DFT results

With RPBE on r²SCAN geometries, we obtain for Ti at an Ta site in a-Ta50N32O18 (site-averaged) (remark: not checked against measurements; a learned potential made the glass; sites were chosen for an easy hop of the host's atom) a binding energy to a neighbouring Ta vacancy (positive if they attract) of -0.08 eV and an activation energy of the vacancy hop relative to Ta's own (barrier difference less binding) of -0.32 eV.
Calculations on Hf on Ta's site in amorphous Cu50Ta50 (mean over sites) with DFT-r2SCAN (remark: not checked against measurements; a learned potential made the glass; only 1 site gave a value; sites were chosen for an easy hop of the host's atom) yield a binding energy to a neighbouring Ta vacancy (positive if they attract) of 0.74 eV and a barrier to hop into a neighbouring Ta vacancy of 0.15 eV.